Simulation summary

Compound  Symmetry  System  Theory  Calculated band gap [eV]  expt.
Sc3GaN4  R-3m  -3.6% biaxial strain in the (0001) plane  LDA (VWN)  0.16  -
BaNi2GeSn  I4mm  [110] axis strained by +3%, remaining dimensions unchanged  DFT-PBE  0.00  -
KLaSn2O6  P4/mmm  -  PBE+U  1.62  -
InGaAl2P4  Pm  62% unlike-species pairs, Pm ordering  DFT (LDA)  1.21  -
tetragonal SiS2  I-42d  -  rev-vdW-DF2  2.82  -
AgGaO2  R-3m  using the AgInO2 cell parameters  hybrid DFT (HSE06)  1.35  unstrained AgGaO2 (β, cristobalite type): band gap = 2.18 eV
SiSn  P63mc  +1% uniaxial strain along [1-100]  B3PW91  1.09  -
PbSc2TiO6  R32  at 6 GPa  hybrid DFT (HSE06)  2.42  -